Calculated properties

* ordered Ba0.5Ca0.5Ga2P2 (P-3m1): revPBE average DOS within approximately ±0.2 eV of the Fermi level 0.041 states/eV per atom